Ba4Cl5F3 (Pm) / GGA-PBEsol (remark: doubtful: the cell and its end members may not have kept one structure) / enthalpy of mixing ΔH_mix from the Pnma end members BaF₂ and BaCl₂ 19.23 meV per atom